a (110)-oriented Ag1 Al1 Ca1 Y1 surface (F-43m) (12.8 Å film) was studied in r2SCAN, where its density of states within about 0.2 eV of the Fermi level equals 0.681 states/eV per atom.

a (001)-oriented Ag1 Au1 surface (Pmma) (20.0 Å film) was studied in PBEsol, where its density of states within about 0.2 eV of the Fermi level equals 0.285 states/eV per atom.

An isolated sheet of Mo1 Re1 S3 Se1 (Cm) (1 layer) was studied in r2SCAN+SOC, where its density of states within about 0.2 eV of the Fermi level equals 0.520 states/eV per atom.

The (001) surface of Au6In3Sb2 (P21/c) (9.8 Å film) was studied in HISS (remark: doubtful: the cells may differ in a second way, such as a distortion that only some of them made, so their differences needn't come from the stated change), where its density of states within about 0.2 eV of the Fermi level equals 0.320 states/eV per atom.

a (010)-oriented Bi2 Ca1 Nb1 O8 surface (Cmmm) (3.6 Å film) was studied in PBEsol, where its density of states within about 0.2 eV of the Fermi level equals 0.543 states/eV per atom.

YAu3 (Pmmn) was studied in PBEsol, where its density of states within about 0.2 eV of the Fermi level equals 0.315 states/eV per atom.

A thin film exposing the (001) face of Er1 Ge1 Ti1 (about 8 Å thick, with La for the outermost Er) was studied in HISS, where its density of states within about 0.2 eV of the Fermi level equals 0.297 states/eV per atom, its spin polarisation near the Fermi level equals 6.62 % and its largest spin moment on one atom equals 0.833 μB.

Ba1 La2 Se3 (P-3m1) was studied in AM05, where its density of states within about 0.2 eV of the Fermi level equals 0.447 states/eV per atom.

The (001) surface of Ba4AgGe (C2/c) (6.2 Å film) was studied in r2SCAN, where its density of states within about 0.2 eV of the Fermi level equals 0.700 states/eV per atom.

Within r2SCAN, a (010)-oriented Nb1 W1 surface (Amm2) (9.6 Å film) is found to have a density of states within about 0.2 eV of the Fermi level of 0.971 states/eV per atom.

Within r2SCAN+rVV10, a (100)-oriented Al5 Ni2 Ti1 surface (I4/mmm) (5.9 Å film) is found to have a density of states within about 0.2 eV of the Fermi level of 0.422 states/eV per atom.

a (010)-oriented Ni2 Si2 Ta1 Ti1 surface (Amm2) (7.9 Å film) was studied in PBEsol, where its density of states within about 0.2 eV of the Fermi level equals 0.782 states/eV per atom.

Within LDA, a (010)-oriented Ba2 O6 Sr1 Ta1 surface (C2/m) (9.1 Å film) is found to have a density of states within about 0.2 eV of the Fermi level of 1.005 states/eV per atom.

Within r2SCAN, a (11-20)-oriented Gd1 P1 Pt1 surface (P-6m2) (10.3 Å film) is found to have a density of states within about 0.2 eV of the Fermi level of 0.278 states/eV per atom, a spin polarisation near the Fermi level of 8.88 % and a largest spin moment on one atom of 6.820 μB.

a (010)-oriented Co1 Ge1 Zr1 surface (Pnma) (9.7 Å film) was studied in PBEsol, where its density of states within about 0.2 eV of the Fermi level equals 0.877 states/eV per atom.

Within r2SCAN, Y5 Zn1 (P4/mmm) is found to have a density of states within about 0.2 eV of the Fermi level of 1.213 states/eV per atom.

A (110) film of MnRhTe (about 11 Å thick (on the ordered crystal's own axes), with Cd for the outermost Mn) was studied in r2SCAN, where its density of states within about 0.2 eV of the Fermi level equals 0.481 states/eV per atom, its spin polarisation near the Fermi level equals 37.13 % and its largest spin moment on one atom equals 4.080 μB.

Within r2SCAN, Cu8 Pd1 (I4/mmm) is found to have a density of states within about 0.2 eV of the Fermi level of 0.285 states/eV per atom.

Mn2NiAl3 (P4/mmm) was studied in HISS, where its density of states within about 0.2 eV of the Fermi level equals 0.285 states/eV per atom, its spin polarisation near the Fermi level equals -24.48 % and its largest spin moment on one atom equals 3.752 μB.

A (10-10) film of Nb2IrAl3 (about 9 Å thick (on the ordered crystal's own axes), with Ga for the outermost Al) was studied in r2SCAN, where its density of states within about 0.2 eV of the Fermi level equals 0.472 states/eV per atom.

Within HSE06, a (100)-oriented Ge1 Hf1 V1 surface (P4/nmm) (7.3 Å film) is found to have a density of states within about 0.2 eV of the Fermi level of 0.565 states/eV per atom.

Within r2SCAN, Cu1 Ta1 Zn2 (P4mm) is found to have a density of states within about 0.2 eV of the Fermi level of 0.378 states/eV per atom and a mean Fermi velocity of 6.869 10⁵ m/s.

Within HSE06, the (10-10) surface of Sr2Cu3Al6 (P-62m) (13.4 Å film) is found to have a density of states within about 0.2 eV of the Fermi level of 0.265 states/eV per atom.

The (110) surface of TaCu2Al (P4/mmm) (4.0 Å film) was studied in HSE06 (remark: doubtful), where its density of states within about 0.2 eV of the Fermi level equals 0.359 states/eV per atom.

Within HISS, a (100)-oriented Ga1 In2 Se1 Te2 surface (I4mm) (4.2 Å film) is found to have a density of states within about 0.2 eV of the Fermi level of 0.387 states/eV per atom.

Within PBEsol, a (010)-oriented La5 Sb6 Y1 surface (C2/m) (20.4 Å film) is found to have a density of states within about 0.2 eV of the Fermi level of 0.257 states/eV per atom.

a (11-20)-oriented Ga2 Sr1 Y1 Zn2 surface (P-3m1) (8.9 Å film) was studied in HSE06, where its density of states within about 0.2 eV of the Fermi level equals 0.424 states/eV per atom.

The (001) surface of TaPt8 (I4/mmm) (3.9 Å film) was studied in SG4, where its density of states within about 0.2 eV of the Fermi level equals 1.030 states/eV per atom.

Within PBEsol, a (010)-oriented Hg1 P1 Sb1 Sn3 surface (P2_1/m) (7.9 Å film) is found to have a density of states within about 0.2 eV of the Fermi level of 0.385 states/eV per atom.

Within PBEsol, a (010)-oriented Al4 Cu1 Ni4 Pt1 surface (Amm2) (7.6 Å film) is found to have a density of states within about 0.2 eV of the Fermi level of 0.573 states/eV per atom.

Within PBEsol, the (100) surface of SrHfPt (P4/nmm) (9.3 Å film) is found to have a density of states within about 0.2 eV of the Fermi level of 1.273 states/eV per atom.

A thin film exposing the (0001) face of Ni2 Sn3 (about 12 Å thick) was studied in LDA (remark: doubtful), where its density of states within about 0.2 eV of the Fermi level equals 0.500 states/eV per atom.